DFT results

Task: estimate the PBEsol ΔSCF on HSE06 geometries result for a Si atom (bonded to 3 O at 1.61 to 1.67 Å and 1 Si at 2.31 Å; 1.3 Å from the defect's centre; 1.4 Å into the amorphous SiO2 from the SiO2/HfO2 interface nearest the channel's upper face) at an O vacancy (charge 0; 2.5 Å into the amorphous SiO2 from the Si/SiO2 interface at the channel's upper face) in a stack of HfO2/SiO2 on Si(110) (remark: atoms' shifts narrowly missed their lab check; one small model of the interface; the frozen core made Si's shifts 12% too large in test molecules).
Answer: E_B(Si 2p, with defect) − E_B(Si 2p, same atom without defect) -0.60 eV, Si 2p core-level shift in the initial-state approximation, with respect to the same atom in the absence of the defect -0.24 eV and Si 2p chemical shift due to final-state effects, relative to the same atom in the defect-free system -0.36 eV